Simulation summary

Task: estimate the MACE-MPA-0 (machine-learned potential) result for AgK2Rb3Sb2 [R-3m].
Answer: volume 39.9 Å³/atom

Task: estimate the HSE06 hybrid DFT result for Ga3MnY2(10-10) [P6_3/mmc] (14.3 Å thick layer).
Answer: calculated band gap 0.00 eV

Task: estimate the r2SCAN meta-GGA result for KLiNaNiO2 [I-4m2] (remark: doubtful: the average over energy may be far from the value at the Fermi level itself, and can even change the other way).
Answer: density of states within about 0.4 eV of the Fermi level 0.448 states/eV per atom

Task: estimate the r2SCAN+SOC result for zinc at the silver position (Zn_Ag) (next to 9 Ag and 3 Au) in Ag5Au [P-62m] (on 1 of 30 sublattice sites) (remark: doubtful: it includes the strain energy of another functional's geometry).
Answer: substitution energy 0.00 eV

Q: What does GGA-PBEsol give for a (111)-cut slab of BPd6Zn2 (around 9 Å in thickness, indices relative to the ordered structure's axes, outermost Pd exchanged for Ni)?
A: The work function is 4.94 eV.

Task: estimate the HSE06 hybrid DFT result for oxygen at the fluorine position (O_F) in cubic F6Rb2Ti (on 1 of 24 sublattice sites) (remark: doubtful).
Answer: calculated widest gap near the Fermi level 2.794 eV

Measurements on bulk O2Pb (β, P42/mnm) find an optical gap of 1.7 eV.
Q: What does HSE06 hybrid DFT give for beta-O2Pb(110) [P4_2/mnm] (10.6 Å thick layer)?
A: The calculated band gap is 0.68 eV.

Q: What does MS0 give for PtNi2Cu3 [Pm]?
A: The density of states within about 0.4 eV of the Fermi level is 0.945 states/eV per atom.

Task: estimate the TASK result for MnPtGe [P-6m2].
Answer: density of states within about 0.4 eV of the Fermi level 0.339 states/eV per atom, spin polarisation near the Fermi level -8.65 % and largest spin moment on one atom 4.192 μB

Q: What does r2SCAN meta-GGA give for phosphorus at the selenium position (P_Se) in Cd3S4Se2Zn3 [P-4m2] (on 1 of 4 sublattice sites)?
A: The lattice constant a is 3.979 Å, the lattice constant c is 17.55 Å, the mean distance from the doped site to its 4 nearest neighbours is 2.434 Å and the change in volume per atom is -1.022 %.

Q: What does optB88-vdW give for a neutral silicon vacancy (V_Si) (site 2 of 9) in Co4NiSi9W [R3m] (45-atom simulation cell, with respect to the elemental phases) (remark: doubtful: it includes the strain energy of another functional's geometry)?
A: The formation energy is 1.75 eV.

Q: What does GGA-PBEsol give for arsenic at the germanium position (As_Ge) in GeSc4Te3 [Cmmm] (on 1 of 4 sublattice sites)?
A: The substitution energy is -0.92 eV.

Q: What does GGA-PBEsol give for As substituting for S (site 6 of 8) in CdZn7S8 [Pm] (1 in 16) (remark: doubtful)?
A: The net spin moment of the cell is 0.333 μB and the largest spin moment on one atom is 0.096 μB.

Task: estimate the HISS result for the (11-20) surface of Rb2LiRhH6 [P-3m1] (5.9 Å film).
Answer: ionization potential 5.35 eV

Q: What does GGA-PBEsol give for AlIn2 [Fddd]?
A: The density of states within about 0.4 eV of the Fermi level is 0.446 states/eV per atom.

Q: What does r2SCAN meta-GGA give for Hf7ZrSi2C4 [Cm] (remark: doubtful: two programs disagree under PBEsol)?
A: The lattice constant c is 11.56 Å.

Q: What does HSE06 hybrid DFT give for AuIn8Y2 [P4/mmm]?
A: The density of states within about 0.4 eV of the Fermi level is 0.356 states/eV per atom.

Task: estimate the r2SCAN meta-GGA result for the neutral hydrogen interstitial (H_i) in AsKRb2 [P6_3/mmc] (supercell size: 32 atoms).
Answer: largest shift of a host atom 0.275 Å

Q: What does optB88-vdW give for a neutral iodine vacancy (V_I) in CrI3 [P-31m] (Cr-rich case, periodic cell with 24 atoms) (remark: doubtful: it includes the strain energy of another functional's geometry)?
A: The formation energy is 1.10 eV.

Task: estimate the PET-MAD-S 1.6 (machine-learned potential) result for HfMg3Sc4(110) [P4/mmm] (6.8 Å thick layer).
Answer: surface energy 1.20 J/m2

As measured, bulk InLiS2 (Pna21) has a band gap of 3.59 eV (298 K).
Task: estimate the HSE06 hybrid DFT result for beta-NaFeO2-type InLiS2(100) (3.4 Å thick layer).
Answer: calculated smallest direct gap 3.527 eV

Q: What does HSE06 hybrid DFT give for AlCr4(110) [I4/m] (13.6 Å thick layer) (remark: doubtful: it includes the strain energy of another functional's geometry)?
A: The surface energy is 3.68 J/m2.

Task: estimate the HSE06 hybrid DFT result for La2O6SnSr [P2_1/c].
Answer: calculated widest gap near the Fermi level 3.439 eV and calculated gap between filled and empty levels 3.439 eV

Task: estimate the r2SCAN meta-GGA result for neutral antisite scandium on the titanium sublattice (Sc_Ti) (site 1 of 2) in ScTi3 [Pmmn] (Ti-rich case, periodic cell with 32 atoms).
Answer: formation energy 0.02 eV

Task: estimate the optB88-vdW result for IrCo [R3m] (remark: not the ground state).
Answer: density of states within about 0.4 eV of the Fermi level 1.328 states/eV per atom, spin polarisation near the Fermi level -18.80 % and largest spin moment on one atom 1.637 μB

Task: estimate the r2SCAN meta-GGA result for neutral antisite germanium on the gallium sublattice (Ge_Ga) in GaGe3Mn4 [R3] (32-atom simulation cell, with respect to the elemental phases) (remark: doubtful: it includes the strain energy of another functional's geometry).
Answer: formation energy 0.07 eV

Task: estimate the r2SCAN meta-GGA result for nickel at the cobalt position (Ni_Co) (site 5 of 7) in CoCu [P3m1] (doped with 14.3% nickel).
Answer: density of states within about 0.4 eV of the Fermi level 0.563 states/eV per atom, spin polarisation near the Fermi level -48.65 %, net spin moment of the cell 11.3 μB and largest spin moment on one atom 1.918 μB

Task: estimate the PET-MAD-S 1.6 (machine-learned potential) result for BrC4IK2N4 [C2/m].
Answer: volume 25.0 Å³/atom

Q: What does GGA-PBEsol give for Pt2Sn3Y2 [P-1]?
A: The density of states within about 0.4 eV of the Fermi level is 0.523 states/eV per atom.

Q: What does DFT-LDA give for F6InZn(11-20) [R-3] (13.2 Å thick layer) (remark: doubtful: it includes the strain energy of another functional's geometry)?
A: The surface energy is 0.69 J/m2.

Q: What does HSE06@PBE give for AlGaN2(010) [Cm] (7.9 Å thick layer)?
A: The calculated band gap is 3.47 eV.

Q: What does r2SCAN meta-GGA give for AlCLu [P2_1/m]?
A: The density of states within about 0.4 eV of the Fermi level is 0.120 states/eV per atom, the shear modulus (Hill average) is 93.93 GPa, the Young's modulus (Hill average) is 221.0 GPa, the Poisson's ratio (Hill average) is 0.176, the longitudinal speed of sound in a polycrystal is 5.562 km/s and the transverse speed of sound in a polycrystal is 3.487 km/s.